Simulation summary

Within r2SCAN+rVV10, H₄IrO₄Th₃(001) surface in P4/mmm, No. 123 is found to have a work function of 3.23 eV.
Bi₃MnRh(010) surface in Cmmm, No. 65 was studied in r2SCAN+rVV10, where its work function equals 4.04 eV.
The (001) surface of Mg2Mn2C3 in C2/m was studied in DFT (r2SCAN), where its work function equals 4.34 eV.
Within r2SCAN+rVV10, CoSnZn₂(100) surface in P4₂/mnm, No. 136 (NSP calculation) is found to have a work function of 4.31 eV.
Within DFT (r2SCAN), Co₄V(121) surface in I4/m, No. 87 is found to have a work function of 4.82 eV.
AgC₂F₁₂Fe₂O₄Sn(001) surface in C2/m, No. 12 was studied in r2SCAN+rVV10, where its work function equals 7.20 eV.
GeLiTe₂(011̄2) surface in R3̄m, No. 166 was studied in r2SCAN+rVV10, where its work function equals 4.32 eV.
Mn₂OsTc(112) surface in P4/mmm, No. 123 was studied in DFT (r2SCAN), where its work function equals 4.23 eV.